ωB97X-D3(BJ) predicts that the reactant complex of the gas-phase protolysis HfCl4 + HCOOH → Hf(HCOO)Cl3 + HCl (singlet) has a ΔS(298 K, 1 bar) relative to separated reactants of -152.5 J/(mol K) and an overall charge on the first reactant's atoms by Hirshfeld (stockholder) partitioning of -0.19 e.
r2SCAN on HSE06 geometries gives a $\mathrm{C_{O}}$-$\mathrm{N_{O}}$ pair in baddeleyite-type HfO$_2$ (charge 0, spin 1/2, on the O site with 4 Hf at a mean 2.20 Å and the O site with 3 Hf at a mean 2.08 Å, about C1 symmetry, nucleus: O with 3 Hf at 2.02 to 2.14 Å, 2.92 Å from the atom with the most spin) (remark: this charge is never the stable one; in a test radical the isotropic part was over 25% off the all-electron value) a ¹⁷O A$_{iso}$ of -10.5 MHz and a uniaxial hyperfine constant b of the oxygen-17 nucleus (A∥ = a + 2b) of -4.12 MHz.
LC-ωPBE-D3(BJ)/SMD//B3LYP-D4 gives the aqueous cleavage of the Si-Si bond of Si(AsH2)(SiH3)(OH)-SiH3 (a cluster model of silicon with arsenic) by HF2⁻ (3 additional explicit water molecules, 1 M etchant, associative mechanism) (remark: this method missed its lab check) a G$_{rel}$ of the reactant complex (RC) at 25 °C, with the infinitely separated reactants set to zero of 22.7 kJ mol⁻¹, a free energy of the Si–F bond-forming transition state TS1 relative to the isolated reactants at 25 °C of 55.9 kJ mol⁻¹, a relative free energy ΔG of the adduct IM1 at 25 °C (separated reactants taken as zero) of 38.6 kJ mol⁻¹, a G$_{rel}$ of the second TS (Si–Si bond rupture, 25 °C, zero at the isolated reactants) of 93.2 kJ mol⁻¹, a Gibbs free energy of the second intermediate (bond cleaved, new group on the central atom) relative to the separated reactants at 25 °C of 80.4 kJ mol⁻¹ and a free energy of the product complex with respect to the isolated reactants at 25 °C of -77.4 kJ mol⁻¹.
optB88-vdW//rev-vdW-DF2 gives the reaction Al(N(CH3)2)Cl* → Al(N(CH3)2)* + Cl* on Al/Rh-terminated RhAl(110) (remark: this method puts whole depositions too far uphill) an energy of reaction with all species adsorbed separately of 0.55 eV.